Simulation summary

| Crystal | Space group | System | Functional | Remark | Result | experiment |
|---|---|---|---|---|---|---|
| TlBi4V5W4O32 | P1 | - | r2SCAN+rVV10 | - | bulk modulus K 74 GPa | - |
| BaRh3IrAl4 | P4/nmm | - | r2SCAN+rVV10 | - | net magnetic moment μ 0.00 μB/atom | - |
| barium silver niobium oxide Ba₂AgNb₃O₁₀ | I4̄m2 | - | r2SCAN | - | ΔEf -2.81 eV/atom | - |
| Ce-Ni compound CeNi₃ | P6₃/mmc | - | r2SCAN+rVV10 | - | volume per atom 14.0 Å3/atom | - |
| α′-Ga₂S₃ | Cc | carriers: holes | HSE06 with spin-orbit coupling where it matters, averaged at 300 K, over all directions | - | ⟨mh*⟩ (HSE06) 1.25 mₑ | - |
| silver magnesium hafnium oxide Ag₂MgHfO₄ | C2/c | - | HSE06 | - | calculated energy band gap 3.26 eV | - |
| O₄₀Sc₃Ta₃Ti₁₀Zn₈ (100) surface | Pm | - | r2SCAN | - | E_surf 0.88 J/m^2 | - |
| Ca3N2 | P-3m1 | - | HSE06 | - | calculated lowest direct bandgap 2.94 eV | Ca3N2 (α, anti-bixbyite, Ia-3): band gap 1.55 eV |
| BaBeBiLaS₅ | P2₁2₁2₁ | - | HSE06 | - | calculated energy band gap 2.76 eV | - |
| barium scandium zirconium carbide BaSc₂Zr₂C₃ | P2₁/m | - | r2SCAN | - | G-modulus 25 GPa; tensile modulus 63 GPa | - |
| NaMgSiTeSe2 | C2/m | - | the study of doping limits (r2SCAN, against HSE06's band edges) | - | p-type Fermi level limit above Ev 0.65 eV; CBM energy minus n-type Fermi-level pinning energy 1.52 eV; lower of the n-type and p-type doping limits 0.65 eV | - |
| Ba₃PtS₄Se₂Zr | P2₁/c | - | r2SCAN | - | ΔEf -1.89 eV/atom | - |
| copper niobium oxide CuNbO₃ | C2/m | (001) facet | r2SCAN | on (001), next to Cu and O | energy barrier for H₂ dissociation from the molecularly adsorbed state (r²SCAN) 0.21 eV; DFT-r2SCAN transition-state energy for bond cleavage in H₂ -0.09 eV | - |
| magnesium zinc chloride MgZn₂Cl₆ | I2₁2₁2₁ | - | r2SCAN+rVV10 | - | ΔEf -1.65 eV/atom | - |
| copper palladium platinum oxide Cu₂PdPt₂O₅ | Cccm | - | r2SCAN | - | net magnetic moment μ 0.00 μB/atom | - |
| cesium neodymium sulfide CsNdS₂ | R3̄m | - | r2SCAN+rVV10 | - | G-modulus 26 GPa; tensile modulus 65 GPa | - |
| S₄SiTh | I4₁/acd | - | r2SCAN | - | bulk modulus K 48 GPa | - |
| BeSiP2 | I-42d | (211) surface | r2SCAN+rVV10 | - | E_surf 1.44 J/m^2 | - |
| Co₈Ga₄GeSc₁₈Si | P4/mmm | neutral scandium monovacancy, Sc-rich | r2SCAN | - | E_form 0.68 eV | - |
| Zr-Sn compound ZrSn₂ | Fddd | - | HSE06 | - | ΔEf -0.48 eV/atom | - |
| H₄Li₂O₆Te | P1 | - | r2SCAN+D4 | - | volume per atom 8.3 Å3/atom | - |
| C₈KNb₁₂Se₈ | P3̄m1 | - | r2SCAN | - | ρ 6.03 g/cm^3; decomposition energy (negative if stable) 48 meV per atom; crystal binding energy relative to isolated atoms 6.32 eV/atom; DOS(EF) 0.36 per eV per atom | - |
| Nb2BC | Cmcm | (010) surface | RPBE | - | CO adsorption energy (RPBE) -2.81 eV | - |
| IOSc | P2₁/c | - | HSE06 | - | calculated energy band gap 3.25 eV | - |
| Ca-Rh-Ga compound CaRh₃Ga₂ | P6/mmm | (213̄1) facet | PBEsol | - | E_surf 1.66 J/m^2 | - |
| Ba2Bi2O7 | Imma | - | r2SCAN+rVV10 | - | bulk modulus K 116 GPa | - |
| Mo-Pd-In compound Mo₃Pd₂₅In₄ | Fm3̄m | compare: mixture | LDA against the same mixture relaxed again | - | ΔE_LDA vs. competing-phase mixture 55 meV per atom | - |
| cadmium hafnium oxide Cd₂Hf₃O₈ | C2/m | - | r2SCAN | - | volume per atom 13.9 Å3/atom | - |
| Be₄SSe₃ | Pmn2₁ | arsenic on the selenium site | the study of a defect (r2SCAN, along one configuration coordinate) | - | total Huang-Rhys (HR) factor of the defect centre 7.4; room-temperature spectral width of the acceptor emission 0.42 eV | - |
| iron gallium silicide Fe₅Ga₂Si | I4/mmm | (101) facet | r2SCAN | - | E_surf 1.79 J/m^2 | - |
| strontium erbium niobium oxide Sr₂ErNbO₆ | C2/m | (100) facet | r2SCAN | - | E_surf 1.21 J/m^2 | - |
| lanthanum copper titanium oxide LaCu₃Ti₄O₁₂ | Im3̄ | - | r2SCAN+U | the magnetic order is undecided | max. atomic moment 0.51 μB; saturation magnetization 0.11 T; absolute spin polarisation at the Fermi level 100 %; E(lowest non-FM order) − E(FM) 2 meV per magnetic atom | - |